lone CO2 molecule on a substrate-free, pristine SiO2 sheet with the hexagonal bilayer structure, at the transition state for passing through by r2SCAN+rVV10 -> max. harmonic vib. freq. of the guest (frozen host) 2417 cm^-1, harmonic vib. freq. of the guest (2nd highest, frozen host) 1351 cm^-1, guest harmonic frequency ω (mode 3 in descending order, sheet held stationary) 631 cm^-1, ν_harm of the permeant's 4th highest vibration with the membrane immobilised 630 cm^-1, ν_harm of the permeant's 5th highest vibration with the membrane immobilised 259 cm^-1, ν_harm of the permeant's 6th highest vibration with the membrane immobilised 250 cm^-1
gas-phase dissociative ionization e⁻ + Ru(NMe2) → Ru⁺ + NMe2 + 2 e⁻ by PBE0-D3(BJ)//ωB97X-D3(BJ) (remark: not checked against measurements; an atom's spin-orbit lowering may be too small) -> thermochemical threshold at 0 K 9.50 eV
an α-In2Se3-type monolayer of In2S3, uniform polarization reversal at fixed lattice by PBEsol in Quantum ESPRESSO on VASP's geometries (remark: not checked against measurements) -> switching barrier 29.74 meV per 5-atom cell
HOCl + Si(OH)3(SiH3) → HCl + Si(OH)3(OSiH3) (in water), undissociated molecules at 1 mol/L in pure water, no explicit solvent by LC-ωPBE-D3(BJ)/SMD//B3LYP-D4 (remark: checked against only a few measurements) -> change in Gibbs energy on reaction at 25 °C -454.7 kJ mol⁻¹
gaseous Nb(NMe2)3⁻, quartet, anion of: tris(dimethylamido)niobium by r2SCAN-D4//ωB97X-D3(BJ) (remark: a ground state's spin is unsure) -> electronic energy of the doublet relative to the quartet 0.11 eV
gas-phase reaction MoI4 + SiH4 → MoHI3 + SiH3I by transition-state theory on r2SCAN-D4//PBE0-D3(BJ) (remark: not checked against measurements; oxidative addition wasn't searched) -> decadic logarithm of the rate per molecule (s⁻¹) at T = 200 °C with 100 Pa of the co-reactant -7.4, decadic logarithm of the rate per molecule (s⁻¹) at T = 300 °C with 100 Pa of the co-reactant -5.5, decadic logarithm of the rate per molecule (s⁻¹) at T = 400 °C with 100 Pa of the co-reactant -4.2
reaction Ni(Me-amd)2(g) + 2/3 Si3H8(g) → NiSi2(s) + 2 CH3NC(CH3)NCH2(g) + 11/3 H2(g), Me-amd: N,N'-dimethylacetamidinate by r2SCAN+rVV10//rev-vdW-DF2 (remark: this method missed its lab check, putting depositions too far uphill) -> E_elec(products) − E_elec(reactants) 0.59 eV, Gibbs reaction energy at 200 °C, all gases at 1 bar each -2.10 eV, Gibbs reaction energy at 300 °C, all gases at 1 bar each -2.57 eV, Gibbs reaction energy at 400 °C, all gases at 1 bar each -3.05 eV
InP, indium-site iron, neutral, 5 unpaired electrons, 1e20 defects/cm³ by r2SCAN + T-matrix and Boltzmann transport (remark: this method missed its lab check; leaves out scattering by the defect's spin or reorientation) -> κL (300 K, boundary MFP 20 nm) 4.00 W m⁻¹ K⁻¹, κL (300 K, boundary MFP 100 nm) 9.53 W m⁻¹ K⁻¹, κL (300 K, boundary MFP 1000 nm) 21.4 W m⁻¹ K⁻¹
an isolated pair of neutral V and Sb atoms, lowest electronic state found, relative to the separate atoms by scalar-relativistic r2SCAN (remark: not checked against measurements; r2SCAN's free V atom has a configuration that isn't the lowest in CCSD(T)) -> interatomic potential at 1 Å 166.3 eV, interatomic potential at 1.1 Å 111.4 eV, interatomic potential at 1.2 Å 73.11 eV, interatomic potential at 1.3 Å 47.81 eV, interatomic potential at 1.4 Å 31.13 eV, interatomic potential at 1.5 Å 19.99 eV
InGaZnO4 (amorphous), 11 O atoms (those within 4 Å of the defect) at an O vacancy holding one H (charge +1; as H on metal; the missing O was bonded to 3 In and 1 Zn; nearest metals Zn at 1.9 Å, In at 2.0 Å, In at 2.4 Å, In at 2.4 Å and Ga at 3.5 Å) by r2SCAN (remark: not checked against measurements; a learned potential made the glass; without the cell's charged background, about 0.2 eV higher per unit of positive charge) -> average O 1s XPS binding-energy shift (initial-state approximation, referenced to the same atoms without the defect) 0.22 eV
Mg and Si co-doped wurtzite AlN (12.5% and 12.5% of cation sites, respectively), stress-free, one quasi-random Al36Mg6Si6N48 cell by LDA (remark: the same calculation in r2SCAN+rVV10 missed its lab check) -> square of the thickness-mode electromechanical coupling factor kt 8.2 %
gaseous WBr, name: tungsten monobromide by binary-encounter-Bethe (BEB) theory on Hartree-Fock orbitals with an ωB97M-V threshold (remark: not checked against measurements; its ionization threshold is unsure; Hartree-Fock's electronic state may differ from DFT's) -> ⟨σ_ion v⟩ for Maxwellian electrons at kT_e = 2 eV 7.3e-16 m³/s, ⟨σ_ion v⟩ for Maxwellian electrons at kT_e = 3 eV 4.6e-15 m³/s, ⟨σ_ion v⟩ for Maxwellian electrons at kT_e = 5 eV 2.4e-14 m³/s, ⟨σ_ion v⟩ for Maxwellian electrons at kT_e = 10 eV 9.6e-14 m³/s
amorphous silicon oxyfluoride (SiOF) whose F atomic fraction is 7% (represented by Si36F8O68), one NO molecule, at one cell's bottleneck, in a ring of 11 Si and 11 O atoms, centred 2.02 Å from the nearest atom of the undisturbed glass, closest contact O to F 2.61 Å by PBE0-D3(BJ) on r2SCAN+rVV10 geometries (remark: not checked against measurements; the glass is a bond-switching model; the search can miss sites where the gas takes an electron or reacts) -> permeation barrier (highest point on the lowest-barrier path through the glass, relative to the free gas) 0.48 eV, percolation barrier for diffusion through the glass, measured from the deepest site 0.71 eV
baddeleyite-type HfO2, complex of hafnium-site tin and the oxygen vacancy, in its lowest form at each charge by DD-r2SCAN (remark: not checked against measurements) -> relaxation volume ΔV_rel of the 0 charge state -1.2 Å³, rate of change of formation energy with (001) in-plane biaxial tensile strain at charge 0 43 meV/%, strain derivative of the defect formation energy under uniaxial tension along [100], charge state 0 42 meV/%
a single Co adatom on Cu(111) under 3% of biaxial tension by transition-state theory on RPBE with r2SCAN+rVV10's prefactor (remark: not checked against measurements; only a scale, as the barrier is under 3 kT) -> single-path hopping rate in the most favorable direction at 25 °C 3.7e+11 s⁻¹, single-path hopping rate in the most favorable direction at 100 °C 5.3e+11 s⁻¹, single-path hopping rate in the most favorable direction at 250 °C 8e+11 s⁻¹, single-path hopping rate in the most favorable direction at 400 °C 1e+12 s⁻¹
AlRu [Pm-3m, No. 221], vacancy-mediated Ru self-diffusion jump, 2.98 Å jump with fractional vector 1, 0, 0 by RPBE + a wind-force scattering model (remark: the same calculation in r2SCAN missed its lab check; its sign is often wrong in transition metals) -> wind effective charge–resistivity product K for current along the hop direction (negative if the atom is pushed with the electrons) -140 uOhm cm